Computed values

We ran SCAN+rVV10 on C2 W2 Zr1 (Immm) and found that its density of states within about 0.2 eV of the Fermi level is 0.448 states/eV per atom.

When Ga4 In1 N2 P2 Sb1 (Cm) is calculated with BLYP, the density of states within about 0.2 eV of the Fermi level is 0.115 states/eV per atom.

We ran MS-PBEl on Ca1 Co1 Ga6 (P4/mmm) and found that its density of states within about 0.2 eV of the Fermi level is 0.358 states/eV per atom.

When Ca2 Cu1 Ge2 (C2/m) (+1% strain along [100], no Poisson relaxation) is calculated with r2SCAN meta-GGA, the density of states within about 0.2 eV of the Fermi level is 0.303 states/eV per atom, the energy relative to the unstrained cell is 0.550 meV/atom and the uniaxial stress, positive in tension is 1.062 GPa.

We ran r2SCAN meta-GGA on Co1 Nb6 (I4/mmm) and found that its density of states within about 0.2 eV of the Fermi level is 1.027 states/eV per atom.

When Cl6 K2 Ta1 (Fm-3m) is calculated with SCAN, the density of states within about 0.2 eV of the Fermi level is 0.991 states/eV per atom.

We ran optPBE-vdW on Ag1 Cu1 Ga2 W4 (Pm) and found that its density of states within about 0.2 eV of the Fermi level is 0.462 states/eV per atom.

We ran r2SCAN+SOC on C2 Se1 Sn4 Te1 (P-6m2) (under an applied pressure of 3 GPa) and found that its density of states within about 0.2 eV of the Fermi level is 0.372 states/eV per atom.

We ran DFT-LDA on Ce2 Cl5 N2 (Cmmm) (under an applied pressure of 4 GPa) (remark: doubtful) and found that its density of states within about 0.2 eV of the Fermi level is 0.883 states/eV per atom.

When alpha-WB (I41/amd) is calculated with BEEF-vdW, the density of states within about 0.2 eV of the Fermi level is 0.306 states/eV per atom.

When Gd1 Sn3 (Pm-3m) is calculated with LDA (VWN) (remark: not the ground state), the density of states within about 0.2 eV of the Fermi level is 0.696 states/eV per atom, the spin polarisation near the Fermi level is -30.55 % and the largest spin moment on one atom is 6.814 μB.

We ran r2SCAN meta-GGA on As2 Mo1 (Cmc21) (-2% (001) biaxial strain) and found that its density of states within about 0.2 eV of the Fermi level is 0.162 states/eV per atom, its energy relative to the unstrained cell is 13.69 meV/atom and its mean in-plane stress, positive in tension is -6.451 GPa.